Computed values

formula  symmetry  theory  density of states at the Fermi level [per eV per atom]
Mg2NiPt  Fm-3m  r2SCAN  0.34